With HSE06+SOC, we obtain for holes in YSbF8 [P21/m] (remark: The holes are so heavy that they may hop rather than move in bands, which the calculation assumes) a largest ratio of power factor to scattering time at 300 K of 5.8 ×10¹⁰ W/(m K² s), a largest ratio of power factor to scattering time at 600 K of 4.5 ×10¹⁰ W/(m K² s) and a largest ratio of power factor to scattering time at 900 K of 3.6 ×10¹⁰ W/(m K² s).
With HSE06+SOC, we obtain for p-type carriers in tetragonal As4CdGe2Zn [I-4, no. 82] a largest ratio of power factor to scattering time at 300 K of 8.2 ×10¹⁰ W/(m K² s), a largest ratio of power factor to scattering time at 600 K of 29 ×10¹⁰ W/(m K² s) and a largest ratio of power factor to scattering time at 900 K of 56 ×10¹⁰ W/(m K² s).
With HSE06+SOC, we obtain for p-type carriers in orthorhombic BrLuS [Pmmn, no. 59] a maximum power factor per unit relaxation time (PF/τ) for Seebeck magnitudes ≥ 100 μV/K at 300 K of 4.9 ×10¹⁰ W/(m K² s).
With HSE06+SOC, we obtain for p-type carriers in rutile (titanium dioxide) a largest ratio of power factor to scattering time at 300 K of 6.6 ×10¹⁰ W/(m K² s), a largest ratio of power factor to scattering time at 600 K of 17 ×10¹⁰ W/(m K² s) and a largest ratio of power factor to scattering time at 900 K of 31 ×10¹⁰ W/(m K² s).